DFT (r2SCAN) run on Sc2MoO5 (C2/c) finished: crystallographic density Dx = 4.84 g/cm^3, signed distance to the hull of all other phases (positive above) = 108 meV per atom, cohesive energy (E_coh) = 6.58 eV/atom